DFT results

Within r²SCAN, In2Pt9Mo (No. 123) is found to have an electrons per atom (filled shells, In 5p) of 2.1 and a band centre from the Fermi level (filled shells, In 5p) of -4.86 eV.

Within r2SCAN+rVV10, SnSrTl2Cl6 (No. 146) is found to have an electrons per atom (filled shells, Tl 6s) of 2.0, a band centre from the valence band top (filled shells, Tl 6s) of -3.47 eV, an electrons per atom (filled shells, Tl 6p) of 0.7, an electrons per atom (filled shells, Sn 5s) of 1.9, a band centre from the valence band top (filled shells, Sn 5s) of -4.27 eV and an electrons per atom (filled shells, Sn 5p) of 1.3.

Within r²SCAN, CrAu8Zn2 (C2/m) is found to have an electrons per atom (filled shells, Cr 3d) of 5.0, a band centre from the Fermi level (filled shells, Cr 3d) of -1.47 eV, an electrons per atom (filled shells, Au 5d) of 9.8, a band centre from the Fermi level (filled shells, Au 5d) of -4.68 eV, an electrons per atom (filled shells, Zn 3d) of 10 and a band centre from the Fermi level (filled shells, Zn 3d) of -7.78 eV.

Within r2SCAN+rVV10, Y5Si2Te2 (Cmce) is found to have an electrons per atom (filled shells, Te 5p) of 4.5 and a band centre from the Fermi level (filled shells, Te 5p) of -4.34 eV.

Ga2Cu2Sc (No. 129) was studied in r²SCAN, where its electrons per atom (filled shells, Ga 4p) equals 2.7 and its band centre from the Fermi level (filled shells, Ga 4p) equals -3.10 eV.

Within r²SCAN, Pt3CaSi2 (No. 12) is found to have an electrons per atom (filled shells, Pt 5d) of 9.0, a band centre from the Fermi level (filled shells, Pt 5d) of -4.12 eV, an electrons per atom (filled shells, Si 3p) of 3.0 and a band centre from the Fermi level (filled shells, Si 3p) of -4.32 eV.

GaAu3Sc4 (No. 166) was studied in r²SCAN, where its electrons per atom (filled shells, Ga 4p) equals 2.8 and its band centre from the Fermi level (filled shells, Ga 4p) equals -2.50 eV.

CuZr3Y3Te2 (No. 189) was studied in r²SCAN, where its electrons per atom (filled shells, Y 4d) equals 2.3, its band centre from the Fermi level (filled shells, Y 4d) equals -1.84 eV, its electrons per atom (filled shells, Zr 4d) equals 3.1, its band centre from the Fermi level (filled shells, Zr 4d) equals -1.28 eV, its electrons per atom (filled shells, Cu 3d) equals 9.5 and its band centre from the Fermi level (filled shells, Cu 3d) equals -3.45 eV.

Within r²SCAN, SnAu3Ag (No. 63) is found to have an electrons per atom (filled shells, Ag 4d) of 9.9, a band centre from the Fermi level (filled shells, Ag 4d) of -4.60 eV, an electrons per atom (filled shells, Au 5d) of 9.7, a band centre from the Fermi level (filled shells, Au 5d) of -4.54 eV, an electrons per atom (filled shells, Sn 5s) of 1.7 and a band centre from the Fermi level (filled shells, Sn 5s) of -7.19 eV.

Within r2SCAN+rVV10, Cr2Tl2TeSe6 (No. 12) is found to have an electrons per atom (filled shells, Tl 6s) of 1.9, a band centre from the valence band top (filled shells, Tl 6s) of -5.47 eV, an electrons per atom (filled shells, Tl 6p) of 1.0, an electrons per atom (filled shells, Cr 3d) of 4.7, a band centre from the valence band top (filled shells, Cr 3d) of -2.66 eV and an electrons per atom (filled shells, Te 5s) of 2.0.

Within r²SCAN, AgInMo2O8 (P-3m1) is found to have an electrons per atom (filled shells, Ag 4d) of 9.9, a band centre from the valence band top (filled shells, Ag 4d) of -0.90 eV, an electrons per atom (filled shells, In 5s) of 0.4, a band centre from the valence band top (filled shells, In 5s) of -6.40 eV, an electrons per atom (filled shells, In 5p) of 0.7 and a band centre from the valence band top (filled shells, In 5p) of -4.67 eV.

Within r²SCAN, Mn6FeZnN2 (P4/mmm) is found to have an electrons per atom (filled shells, N 2p) of 4.4 and a band centre from the Fermi level (filled shells, N 2p) of -6.65 eV.

Within r²SCAN, PbNa5O4 (No. 59) is found to have an electrons per atom (filled shells, Pb 6s) of 1.3, a band centre from the valence band top (filled shells, Pb 6s) of -7.49 eV, an electrons per atom (filled shells, Pb 6p) of 1.2, a band centre from the valence band top (filled shells, Pb 6p) of -3.74 eV, an electrons per atom (filled shells, O 2p) of 5.2 and a band centre from the valence band top (filled shells, O 2p) of -2.70 eV.

PdZrAs (No. 59) was studied in r²SCAN, where its electrons per atom (filled shells, Zr 4d) equals 3.1, its band centre from the Fermi level (filled shells, Zr 4d) equals -2.87 eV, its electrons per atom (filled shells, Pd 4d) equals 9.2, its band centre from the Fermi level (filled shells, Pd 4d) equals -4.00 eV, its electrons per atom (filled shells, As 4s) equals 1.5 and its band centre from the Fermi level (filled shells, As 4s) equals -12.65 eV.

Within r²SCAN, K2Lu(CO3)(PO4) (P21/m) is found to have an electrons per atom (filled shells, C 2p) of 1.4, a band centre from the valence band top (filled shells, C 2p) of -5.48 eV, an electrons per atom (filled shells, P 3p) of 1.1, a band centre from the valence band top (filled shells, P 3p) of -5.32 eV, an electrons per atom (filled shells, O 2p) of 4.9 and a band centre from the valence band top (filled shells, O 2p) of -2.85 eV.

Within r2SCAN+rVV10, RhBiCl6 (No. 5) is found to have an electrons per atom (filled shells, Bi 6s) of 2.0, a band centre from the valence band top (filled shells, Bi 6s) of -9.63 eV, an electrons per atom (filled shells, Bi 6p) of 1.8, an electrons per atom (filled shells, Rh 4d) of 7.6, a band centre from the valence band top (filled shells, Rh 4d) of -2.38 eV and an electrons per atom (filled shells, Cl 3p) of 5.3.

Al3Au2NiZrSc2 (No. 38) was studied in r²SCAN, where its electrons per atom (filled shells, Sc 3d) equals 1.8, its band centre from the Fermi level (filled shells, Sc 3d) equals -2.10 eV, its electrons per atom (filled shells, Zr 4d) equals 3.1, its band centre from the Fermi level (filled shells, Zr 4d) equals -2.21 eV, its electrons per atom (filled shells, Ni 3d) equals 8.9 and its band centre from the Fermi level (filled shells, Ni 3d) equals -2.25 eV.

Ga2CuPdSr (No. 119) was studied in r²SCAN, where its electrons per atom (filled shells, Pd 4d) equals 9.4, its band centre from the Fermi level (filled shells, Pd 4d) equals -3.35 eV, its electrons per atom (filled shells, Cu 3d) equals 9.7, its band centre from the Fermi level (filled shells, Cu 3d) equals -3.10 eV, its electrons per atom (filled shells, Ga 4s) equals 1.4 and its band centre from the Fermi level (filled shells, Ga 4s) equals -6.42 eV.

Fe2NaRb3Cl8 (No. 12) was studied in r2SCAN+U+rVV10, where its electrons per atom (filled shells, Rb 4p) equals 6.0, its band centre from the valence band top (filled shells, Rb 4p) equals -10.01 eV, its electrons per atom (filled shells, Fe 3d) equals 6.2, its band centre from the valence band top (filled shells, Fe 3d) equals -3.60 eV, its electrons per atom (filled shells, Cl 3p) equals 5.7 and its band centre from the valence band top (filled shells, Cl 3p) equals -2.57 eV.

Within r²SCAN, Ti4Ag3LaO12 (No. 204) is found to have an electrons per atom (filled shells, Ag 4d) of 9.5, a band centre from the Fermi level (filled shells, Ag 4d) of -3.17 eV, an electrons per atom (filled shells, La 5d) of 1.1, a band centre from the Fermi level (filled shells, La 5d) of -4.07 eV, an electrons per atom (filled shells, La 4f) of 0.2 and a band centre from the Fermi level (filled shells, La 4f) of -2.90 eV.

Within r2SCAN+rVV10, InTlAt2 (No. 166) is found to have an electrons per atom (filled shells, Tl 6s) of 2.0, a band centre from the valence band top (filled shells, Tl 6s) of -5.09 eV, an electrons per atom (filled shells, Tl 6p) of 1.0, a band centre from the valence band top (filled shells, Tl 6p) of -3.47 eV, an electrons per atom (filled shells, In 5s) of 1.9 and a band centre from the valence band top (filled shells, In 5s) of -3.37 eV.

AlInAu2Se4 (No. 82) was studied in r2SCAN+rVV10, where its electrons per atom (filled shells, Au 5d) equals 9.7, its band centre from the Fermi level (filled shells, Au 5d) equals -3.23 eV, its electrons per atom (filled shells, In 5s) equals 1.0, its band centre from the Fermi level (filled shells, In 5s) equals -6.60 eV, its electrons per atom (filled shells, In 5p) equals 1.5 and its electrons per atom (filled shells, Al 3p) equals 1.6.

InZn2SbO6 (No. 146) was studied in r²SCAN, where its electrons per atom (filled shells, Sb 5s) equals 0.7, its band centre from the valence band top (filled shells, Sb 5s) equals -7.97 eV, its electrons per atom (filled shells, Sb 5p) equals 1.1, its band centre from the valence band top (filled shells, Sb 5p) equals -4.60 eV, its electrons per atom (filled shells, O 2p) equals 5.1 and its band centre from the valence band top (filled shells, O 2p) equals -2.47 eV.

VO2Te (C2/m) was studied in r2SCAN+U, where its electrons per atom (filled shells, V 3d) equals 3.2, its band centre from the Fermi level (filled shells, V 3d) equals -2.44 eV, its electrons per atom (filled shells, O 2p) equals 5.0, its band centre from the Fermi level (filled shells, O 2p) equals -5.21 eV, its electrons per atom (filled shells, Te 5s) equals 1.8 and its band centre from the Fermi level (filled shells, Te 5s) equals -11.30 eV.